Computed values

According to DFT (PBEsol), the (100) face of tungsten aluminum oxide WAlO₄ (space group No. 65) (6.3 Å film) has a surface energy of 1.86 J/m2. According to DFT (PBEsol), a (10-10) film of PbSnS2 (about 8 Å thick ({211} on the underlying cubic axes)) has an electron affinity of 4.09 eV. According to AM05, the (11-20) surface of TaTi2SiC4 (space group P3m1) (8.2 Å film) has a calculated band gap of 0.00 eV. According to DFT-LDA, the iron aluminum germanide Fe₃Al₂Ge (space group No. 194) has a density of states within about 0.4 eV of the Fermi level of 0.689 states/eV per atom, a spin polarisation near the Fermi level of -39.27 % and a largest spin moment on one atom of 1.484 μB. According to DFT (PBEsol), the yttrium scandium indium nitride Y₃Sc₃In₂N₈ (space group No. 10) has a volume of 12.7 Å³/atom. According to DFT (PBEsol), Ni incorporated on the C sublattice in disilver carbonate (space group No. 11) (1 in 6) (remark: doubtful: the moment doesn't fit the electron count, so bands are partly filled on this k-mesh) has a net spin moment of the cell of 3.378 μB and a largest spin moment on one atom of 1.680 μB. At the DFT (PBEsol) level, the (100) face of orthorhombic perovskite NaCoF₃ (8.4 Å film) (remark: not the ground state) shows a magnetic moment of 0.60 μB/atom. At the r2SCAN meta-GGA level, the Ni-Au-Cu compound Ni₂AuCu (space group No. 99) shows a density of states within about 0.2 eV of the Fermi level of 0.869 states/eV per atom, a mean Fermi velocity of 2.667 10⁵ m/s, a spin polarisation near the Fermi level of -68.48 % and a largest spin moment on one atom of 0.713 μB. According to PET-OMat-S (machine-learned potential), K₂Li₄LuScSb₄ (space group No. 12) has a bulk modulus of 26 GPa. At the DFT (PBEsol) level, the (11-20) surface of Nb2CuC (space group P63/mmc) (7.8 Å film) shows a work function of 3.34 eV. According to OFR2, a neutral Ir-on-Pt antisite in V-Ir-Pt compound V₂Ir₃Pt₃ (space group No. 187) (24-atom cell) has a density of states within about 0.4 eV of the Fermi level of 0.823 states/eV per atom. At the DFT (PBEsol) level, Sc incorporated on the Pu sublattice in Pu-Pd-Al compound PuPd₅Al₂ (space group No. 12) (1 in 4) shows a density of states within about 0.4 eV of the Fermi level of 0.922 states/eV per atom, a spin polarisation near the Fermi level of 23.21 %, a net spin moment of the cell of 4.89 μB and a largest spin moment on one atom of 4.690 μB. According to N12-SX, the (11-20) face of InAl₂NAs₂ (space group No. 156) (5.8 Å film) has an electron affinity of 4.12 eV. At the DFT (PBEsol) level, the hafnium bismuth antimonide Hf₂BiSb₅ (space group No. 8) shows a longitudinal speed of sound in a polycrystal of 3.761 km/s, a transverse speed of sound in a polycrystal of 2.132 km/s and an elastic Debye temperature of 242.9 K. According to DFT (PBEsol), the (100) face of calcium dioxide (space group No. 33) (3.5 Å film) has an ionization potential of 5.26 eV. According to r2SCAN meta-GGA, the (11-20) face of niobium vanadium gallium carbide Nb₃VGa₂C₂ (space group No. 156) (4.6 Å film) has a mean distance to the nearest neighbour of 2.200 Å, a distance between the film's outermost nuclei of 3.055 Å and a shortest distance between two atoms of 1.950 Å. According to HSE06 hybrid DFT, the rubidium strontium antimonide RbSrSb (space group No. 129) has a calculated band gap of 1.76 eV. According to r2SCAN meta-GGA, a neutral Nb interstitial in Y6TaNbO14 (space group C2/m) (44-atom cell) has a net spin moment of the cell of 1 μB and a largest spin moment on one atom of 0.469 μB. According to r2SCAN meta-GGA, the magnesium cobalt copper oxide MgCoCuO₄ (space group No. 74) has a lattice constant a of 5.751 Å, a lattice constant b of 5.796 Å and a lattice constant c of 8.234 Å. At the r2SCAN+rVV10 level, a neutral Li interstitial in Ge₃SSeTe (space group No. 1) (36-atom cell, from the pure elements) shows a formation energy of -0.45 eV. According to mBEEF, the (100) face of neptunium palladium germanide NpPd₂Ge₂ (space group No. 139) (4.1 Å film) has a density of states within about 0.2 eV of the Fermi level of 1.419 states/eV per atom, a spin polarisation near the Fermi level of 54.99 % and a largest spin moment on one atom of 4.042 μB. According to r2SCAN meta-GGA, a neutral Cd vacancy (next to 2 S and 2 Te) in CdHgSTe (space group Pm) (24-atom cell) has a mean outward shift of the defect site's first shell of neighbours of -0.187 Å and a largest shift of a host atom of 0.406 Å. At the DFT-LDA level, substitutional Rh in face-centered cubic gold (1 in 27) (remark: doubtful: it includes the strain energy of another functional's geometry) shows a substitution energy of 0.38 eV. According to r2SCAN meta-GGA, the (001) face of yttrium iron carbide Y₂FeC₂ (space group No. 12) (22.5 Å film) (remark: doubtful) has a surface energy of 1.95 J/m2. At the HSE06 hybrid DFT level, a neutral K-site vacancy in germylpotassium (space group No. 31) (40-atom cell, from the pure elements) (remark: doubtful: it includes the strain energy of another functional's geometry) shows a formation energy of 3.23 eV. According to SevenNet-0+D3(BJ) (machine-learned potential), F incorporated on the O sublattice in barium magnesium uranium oxide Ba₂MgUO₆ (space group No. 225) (1 in 18) has a substitution energy of -0.90 eV. At the r2SCAN meta-GGA level, Os incorporated on the Fe sublattice (site 1 of 3) in Fe₄OF₇ (space group No. 44) (1 in 12) (remark: doubtful: it includes the strain energy of another functional's geometry) shows a substitution energy of 5.21 eV. At the r2SCAN meta-GGA level, the (11-20) face of rubidium lithium bismuth chloride RbLi₂BiCl₆ (space group No. 148) (9.9 Å film) shows an electron affinity of 3.55 eV. According to DFT-LDA, the (10-11) face of copper tin phosphide Cu₂SnP₂ (space group No. 164) (5.9 Å film) (remark: doubtful: it includes the strain energy of another functional's geometry) has a surface energy of 0.66 J/m2. At the HSE06 hybrid DFT level, F substituting for C in Zr2C (space group C2/m) (1 in 12) (remark: doubtful: it includes the strain energy of another functional's geometry) shows a substitution energy of -0.68 eV. At the HSE03 level, Fe incorporated on the Mn sublattice in manganese silver selenide MnAg₃Se₄ (space group No. 121) (1 in 4) shows a net spin moment of the cell of 9.394 μB and a largest spin moment on one atom of 3.895 μB. At the DFT (PBEsol) level, Rb₂VCl₄Br₂ (space group No. 139) shows a density of states within about 0.2 eV of the Fermi level of 0.734 states/eV per atom, a spin polarisation near the Fermi level of 100 %, a shear modulus (Hill average) of 6.40 GPa, a Young's modulus (Hill average) of 16.57 GPa, an elastic constant C11 of 24.90 GPa and an elastic constant C12 of 6.55 GPa.